[DFT (r2SCAN)] Ba2Pd (space group Fd-3m): average volume per atom = 46.2 Å³ per atom
[HSE06 with spin-orbit coupling where it matters, over all directions] InSiPS (space group P63mc): electron effective mass = 0.39 m₀
[DFT (r2SCAN)] Zn13Sb8As2 (space group C2): net magnetization = 0.00 μB/atom
[DFT (PBEsol)] B2 RhAl (space group Pm-3m), (210) surface: surface energy = 2.41 J/m2
[DFT (r2SCAN)] Cu2O (space group P6422): formation energy per atom = -0.23 eV atom⁻¹; vs measured: Cu2O (cubic, Pn-3m): formation enthalpy -168.6 kJ/mol
[DFT (r2SCAN)] Y2NiZn (space group Fm-3m), spin-orbit: if heavy: minimum over directions of the phonon-limited resistivity ρ at 300 K (r2SCAN, with SOC correction if any) = 29.98 μΩ·cm, r2SCAN electrical resistivity anisotropy ratio (max/min, including any SOC correction) = 1.00, electrical resistivity due to phonon scattering at 77 K in the Ziman approximation, using r2SCAN with any correction for spin-orbit interaction = 6.27 μΩ·cm, phonon-limited TCR at 300 K (r2SCAN, including any SOC correction) = 0.344 % per K, r2SCAN Drude scattering time τ of electrons at 300 K, including any SOC correction = 9.3 fs, ħω_p (r2SCAN, incl. any SOC correction) = 4.18 eV
[DFT (r2SCAN)] CdZn4O5 (space group I-4): net magnetization = 0.00 μB/atom
[r²SCAN+rVV10] Mg11HgAs8 (space group Cc), temperature: 300: lattice contribution to the thermal conductivity at 300 K, maximized over direction (Boltzmann equation, r2SCAN functional) = 1.16 W m⁻¹ K⁻¹, average LTC at 300 K excluding isotope scattering, from r2SCAN Boltzmann transport calculations = 1.00 W m⁻¹ K⁻¹, four-phonon contribution to the total scattering rate of heat-carrying phonons at 300 K (BTE, r2SCAN) = 16.2 %, MFP below which phonons contribute 50% of κ_lat at 300 K (r²SCAN, BTE) = 11.6 nm, aa component of the lattice thermal conductivity tensor at 300 K (BTE with r2SCAN force constants) = 1.16 W m⁻¹ K⁻¹, κ_ph(300 K) parallel to b from the Peierls–Boltzmann equation at the r²SCAN level = 0.85 W m⁻¹ K⁻¹
[r²SCAN+U] Ca3Mn2W2O12 (space group P1): net magnetization = 0.00 μB/atom
[DFT (r2SCAN)] La6AgIn3Se14 (space group P3), temperature: 300: lattice contribution to the thermal conductivity at 300 K, maximized over direction (Boltzmann equation, r2SCAN functional) = 0.61 W m⁻¹ K⁻¹, average LTC at 300 K excluding isotope scattering, from r2SCAN Boltzmann transport calculations = 0.55 W m⁻¹ K⁻¹, four-phonon contribution to the total scattering rate of heat-carrying phonons at 300 K (BTE, r2SCAN) = 14.0 %, MFP below which phonons contribute 50% of κ_lat at 300 K (r²SCAN, BTE) = 21.3 nm, aa component of the lattice thermal conductivity tensor at 300 K (BTE with r2SCAN force constants) = 0.51 W m⁻¹ K⁻¹, κ_ph(300 K) parallel to b from the Peierls–Boltzmann equation at the r²SCAN level = 0.51 W m⁻¹ K⁻¹
[r²SCAN+rVV10] Pd5As2Se8 (space group C2/c): volumetric mass density = 6.75 g/cc, signed distance to the hull of all other phases (positive above) = 32 meV/atom, E_coh per atom = 3.65 eV atom⁻¹
[DFT (r2SCAN)] ScRh2In(111) surface (space group P4/mmm): work function = 4.56 eV